First-principles data

Within r²SCAN, neutral V_Si (site 1 of 2) in a sheet of As2 Si1 (48-atom cell) is found to have an ionisation energy of 5.12 eV.

A nanosheet of Mo2 S5 Se3 Sn2 (Cm) (1 layer) was studied in HSE06+D3 (remark: doubtful), where its ionisation energy equals 5.90 eV.

A nanosheet of Hf1 S2 Se2 Ti1 (C2/m) (2 layers) was studied in rVV10, where its ionisation energy equals 5.67 eV.

Within MS-B86bl, a sheet of Sb3AsS6 (remark: doubtful) is found to have an ionisation energy of 5.31 eV.

Within LAK, the (11-20) face of intermetallic CsSnBi (P6₃mc) (9.2 Å film) is found to have an ionisation energy of 3.36 eV.

The (100) face of InP (indium phosphide) (P4₂/mnm) (10.8 Å film) was studied in r²SCAN+D3(BJ)-ATM, where its ionisation energy equals 5.48 eV. When InP (F-43m) is measured, the ionisation energy is 5.65 eV ((100) face, cleaned and annealed surface, UV photoemission).

Within r²SCAN, the (101) surface of Cu2ZnI4 (I-42m) (15.9 Å film) is found to have an ionisation energy of 5.41 eV.

A (100) slab of F3 H1 Mg1 Rb2 (about 10 Å thick ({100} on the underlying tetragonal axes), with K for the outermost Rb) was studied in SOGGA, where its ionisation energy equals 4.78 eV.

Within mBEEF, a (100) slab of Ba₂SrS₃ (barium strontium sulfide) (about 11 Å thick ({110} on the underlying cubic axes), with Ra for the outermost Ba) is found to have an ionisation energy of 3.92 eV.

Within HSE, the (11-20) face of CsYCdBr₆ (cesium yttrium cadmium bromide) (P312) (3.6 Å film) is found to have an ionisation energy of 7.26 eV.

The (100) surface of NaAuO2 (Cmcm) (7.2 Å film) was studied in r²SCAN, where its ionisation energy equals 4.82 eV.

The (010) face of K1 N1 O2 (P2₁/c) (4.8 Å film) was studied in HSE, where its ionisation energy equals 6.34 eV.

The (11-20) surface of BeZnTe2 (P3m1) (6.2 Å film) was studied in r²SCAN, where its ionisation energy equals 5.78 eV.

The (110) face of B1 Ca1 N3 Sr2 (P4/mmm) (13.0 Å film) was studied in r²SCAN+SOC, where its ionisation energy equals 2.61 eV.

Within SOGGA, a (10-10) slab of Rb₂LiCrI₆ (rubidium lithium chromium iodide) (about 14 Å thick (on the ordered crystal's own axes), with Br for the outermost I) is found to have an ionisation energy of 5.09 eV.

Within r²SCAN+rVV10, a nanosheet of Bi2 S3 Sb2 Te3 is found to have an ionisation energy of 5.22 eV.

Within TASK, the (010) face of B1 Br1 Mg2 N2 (C2/c) (9.9 Å film) is found to have an ionisation energy of 5.21 eV.

A (10-10) slab of PbSnS₂ (lead tin sulfide) (about 8 Å thick ({211} on the underlying cubic axes), with Hg for the outermost Pb) was studied in GGA-PBEsol, where its ionisation energy equals 4.66 eV.

Within HISS, a (010) film of Cd2HgTe3 (about 14 Å thick ({110} on the underlying cubic axes), with Se for the outermost Te) is found to have an ionisation energy of 5.88 eV.

Within HSEsol, the (100) face of Ge1 Sc2 Te4 (I-4m2) (8.7 Å film) is found to have an ionisation energy of 5.07 eV.

The (010) face of O4 Si1 Ti1 (Cmmm) (12.6 Å film) was studied in GGA-PBEsol, where its ionisation energy equals 7.69 eV.

Neutral Sn_Cu in a sheet of Cu₂SnBr₆ (copper tin bromide) (36-atom cell) was studied in HISS, where its ionisation energy equals 5.48 eV.

Within vdW-DF3-opt1, the (11-20) face of MgAuP (magnesium gold phosphide) (P3m1) (10.3 Å film) is found to have an ionisation energy of 4.95 eV.

Within HSEsol, the (11-20) face of As1 O6 Sb1 Sr1 (P312) (10.2 Å film) is found to have an ionisation energy of 8.37 eV.

The (100) face of In₄GaN₅ (indium gallium nitride) (Imm2) (6.9 Å film) was studied in SOGGA, where its ionisation energy equals 5.17 eV.

Within HSE, the (11-20) face of InScO₃ (indium scandium oxide) (R3m) (6.8 Å film) is found to have an ionisation energy of 7.07 eV.

The (11-20) face of Cd3 Mg2 S1 Se4 (R3m) (6.3 Å film) was studied in HISS, where its ionisation energy equals 6.65 eV.

The (10-10) face of BaTlSb (barium thallium antimonide) (P6₃mc) (4.2 Å film) was studied in GGA-PBEsol, where its ionisation energy equals 3.62 eV.

Within HISS, the (11-20) face of YAgSe₂ (yttrium silver selenide) (P-3m1) (16.1 Å film) is found to have an ionisation energy of 6.09 eV.

Within DFT-LDA, a nanosheet of CrS₂ (chromium sulfide) (R3m) (3 layers) (remark: doubtful) is found to have an ionisation energy of 5.75 eV.

Within GGA-PBEsol, the (010) face of CuBiO₂ (copper bismuth oxide) (C2/m) (3.6 Å film) is found to have an ionisation energy of 4.71 eV.

Within r²SCAN, the (100) face of Ag2 Ge1 S1 Se2 (Cmc2₁) (12.1 Å film) is found to have an ionisation energy of 5.64 eV.